Simulation summary

We ran r²SCAN on a neutral Pd self-interstitial (Pd_i) in PdIn2 (I4/mcm) (24-atom host supercell) and found that its electronic DOS in a window of about ±0.4 eV centered on the Fermi energy is 0.392 states/eV per atom.

When a Li-on-Ag substitution (Li_Ag) in Mg2Sc3Ag (P4/mmm) (x_Li = 11.1%) is calculated with HSE06, the electronic DOS in a window of about ±0.4 eV centered on the Fermi energy is 0.679 states/eV per atom.

When a neutral Ti-on-Cu antisite in TiMoCu (P4/nmm) (24-atom cell) is calculated with PBEsol, the electronic DOS in a window of about ±0.4 eV centered on the Fermi energy is 0.782 states/eV per atom.

When Ca2RuPt3Si4 (P-4m2) is calculated with optB88-vdW, the electronic DOS in a window of about ±0.4 eV centered on the Fermi energy is 0.393 states/eV per atom.

When a neutral Ta vacancy (V_Ta) in TaCoAl5 (P4/mmm) (28-atom host supercell) is calculated with HSE06, the electronic DOS in a window of about ±0.4 eV centered on the Fermi energy is 0.283 states/eV per atom.

When a Hg-on-In substitution (Hg_In) (site 3 of 5) in In5N3P2 (Cm) (substitution level 1/15) is calculated with AM05, the electronic DOS in a window of about ±0.4 eV centered on the Fermi energy is 0.128 states/eV per atom.

When a neutral Mo vacancy (site 1 of 3) in Zr2TiMo3N6 (P312) (36-atom cell) is calculated with HISS, the electronic DOS in a window of about ±0.4 eV centered on the Fermi energy is 0.216 states/eV per atom.

When a neutral Hf vacancy (site 1 of 3) in Hf5ZrN5 (C2/m) (44-atom cell) is calculated with PBEsol, the electronic DOS in a window of about ±0.4 eV centered on the Fermi energy is 0.323 states/eV per atom.